Formula & Symmetry & Theory & Remark & Result \\
\hline
film of SrCN$_{2}$(01$\bar{1}$2) on Mg$_{2}$Ge(111) & - & r²SCAN+rVV10 & - & separation work 0.901 J/m^2; shortest nearest-neighbor distance across the interface 2.12 Å; interface dipole (ID) -1.29 eV \\
film of XeF$_{4}$(10$\bar{2}$) on AlInAs$_{2}$(112) [zincblende (110)] & - & r²SCAN+rVV10 & - & separation work 5.39 J/m^2; shortest nearest-neighbor distance across the interface 1.66 Å; interface dipole (ID) 1.58 eV \\
film of MoSe$_{2}$(0001) on Ge(100) & - & r²SCAN+rVV10 & - & separation work 0.472 J/m^2; shortest nearest-neighbor distance across the interface 2.76 Å; interface dipole (ID) 0.0653 eV \\
Ti$_{3}$Ir–amorphous Al$_{2}$O$_{3}$ interface & - & DFT-r2SCAN & a learned potential made the glass & work function of the separated electrode 3.52 eV; work of separation with slabs frozen at the interface geometry 3.48 J/m^2 \\
P-4m2 InGaAs2(100) [zincblende (110)] on F-43m InP(110) & - & r²SCAN+rVV10 with HSE06 band edges & - & valence band discontinuity ΔE$_{v}$ (positive if higher in InGaAs$_{2}$) 0.520 eV; conduction band discontinuity ΔE$_{c}$ (positive if higher in InGaAs$_{2}$) -0.303 eV \\
P(010) covered by Na$_{3}$OCl(100) & - & r²SCAN+rVV10 with HSE06 band edges & - & valence band discontinuity ΔE$_{v}$ (positive if higher in Na$_{3}$OCl) -1.78 eV; conduction band discontinuity ΔE$_{c}$ (positive if higher in Na$_{3}$OCl) 1.48 eV \\
I-42d CuGaS2(101) on C2/m In2Ge2O7(010) & - & r²SCAN+rVV10 & - & separation work 0.837 J/m^2; shortest nearest-neighbor distance across the interface 1.94 Å; interface dipole (ID) 0.0365 eV \\
TiO$_{2}$(100) (P4$_{2}$/mnm) covered by Ca$_{4}$P$_{2}$O(001) & - & r²SCAN+rVV10 with HSE06 band edges & - & valence band discontinuity ΔE$_{v}$ (positive if higher in Ca$_{4}$P$_{2}$O) 2.64 eV; conduction band discontinuity ΔE$_{c}$ (positive if higher in Ca$_{4}$P$_{2}$O) 1.30 eV \\
film of Re on GaP(110) & - & DFT-r2SCAN & - & energy per unit interface area 1.27 J/m^2 \\
Pm-3m PdCu3(111) on R-3m Ba3As2O8(0001) & - & r²SCAN+rVV10 & - & shortest nearest-neighbor distance across the interface 2.49 Å; interface dipole (ID) 2.25 eV \\
Ibam SiS2(110) on P63mc CdSe(10-10) & - & r²SCAN+rVV10 & - & separation work 0.148 J/m^2; shortest nearest-neighbor distance across the interface 3.23 Å; interface dipole (ID) -0.216 eV \\
film of ScSe(100) on Ba$_{2}$ZnO$_{3}$(001) & - & r²SCAN+rVV10 & this method failed a lab check: work of separation & separation work 0.917 J/m^2 \\
hexagonal MoTe$_{2}$(0001) covered by Ba$_{3}$In$_{2}$O$_{6}$(001) & - & r²SCAN+rVV10 with HSE06 band edges & - & valence band discontinuity ΔE$_{v}$ (positive if higher in Ba$_{3}$In$_{2}$O$_{6}$) -0.469 eV; conduction band discontinuity ΔE$_{c}$ (positive if higher in Ba$_{3}$In$_{2}$O$_{6}$) 0.439 eV \\
P63mc GaN(10-10) on Pmn21 Cu2HgSiSe4(110) & - & r²SCAN+rVV10 & - & separation work 0.670 J/m^2; shortest nearest-neighbor distance across the interface 1.97 Å; interface dipole (ID) 0.173 eV \\
film of MgH$_{2}$(100) on ZnSnF$_{6}$(11$\bar{2}$0) & - & r²SCAN+rVV10 & - & separation work 1.58 J/m^2; shortest nearest-neighbor distance across the interface 1.63 Å; interface dipole (ID) -1.28 eV \\
film of Ta(110) on TiN(100), lattice match 2 & - & r²SCAN+rVV10 & - & separation work 2.76 J/m^2; shortest nearest-neighbor distance across the interface 2.22 Å; V$_{CPD}$ 2.10 eV \\
HfSi on AlAs(001) & - & r²SCAN with HSE06 band edges & this method failed a lab check: a barrier's change between two contacts on one III–V crystal; this method failed a lab check: a barrier's change between two nitrides or other such compounds on Si or Ge & φ$_{Bn}$ 1.02 eV; φ$_{Bp}$ 0.972 eV \\
Au$_{3}$In$_{2}$ & No. 164 & DFT-r2SCAN & - & enthalpy of formation -0.22 eV per atom \\
polar orthorhombic ZrO$_{2}$(210) covered by NaNO$_{3}$(10$\bar{1}$1) & - & r²SCAN+rVV10 with HSE06 band edges & - & valence band discontinuity ΔE$_{v}$ (positive if higher in NaNO$_{3}$) -0.555 eV; conduction band discontinuity ΔE$_{c}$ (positive if higher in NaNO$_{3}$) -0.925 eV \\
Fm-3m GeTe(100) on I4/mmm Ba2SnO4(001), fit 2 & - & r²SCAN+rVV10 & - & separation work 0.637 J/m^2; shortest nearest-neighbor distance across the interface 1.80 Å; interface dipole (ID) 2.23 eV \\
Zn0.5Cd0.5Se/Zn0.1875Cd0.125Mg0.6875Se on InP(001) & - & HSE06 + SOC & - & conduction band discontinuity ΔE$_{c}$ (positive if higher in Zn$_{0.1875}$Cd$_{0.125}$Mg$_{0.6875}$Se) 0.615 eV; valence band discontinuity ΔE$_{v}$ (positive if higher in Zn$_{0.5}$Cd$_{0.5}$Se) 0.539 eV; theoretical energy gap of Zn$_{0.5}$Cd$_{0.5}$Se 1.75 eV; theoretical energy gap of Zn$_{0.1875}$Cd$_{0.125}$Mg$_{0.6875}$Se 2.90 eV \\
Cmce P(010) on Pm-3m LaAlO3(110) & - & r²SCAN+rVV10 & - & separation work 0.412 J/m^2; shortest nearest-neighbor distance across the interface 2.77 Å; interface dipole (ID) -0.0237 eV \\
YSe(100)/Zn$_{2}$SiO$_{4}$(11$\bar{2}$0) interface & - & r²SCAN+rVV10 with HSE06 band edges & this method failed a lab check: a barrier's change between two metals on one substrate & φ$_{Bn}$ 0.575 eV; φ$_{Bp}$ 4.28 eV \\
film of Cu$_{2}$ZnSiS$_{4}$(010) on MoO$_{3}$(100) & - & r²SCAN+rVV10 & - & separation work 0.279 J/m^2; shortest nearest-neighbor distance across the interface 2.94 Å; interface dipole (ID) -1.40 eV \\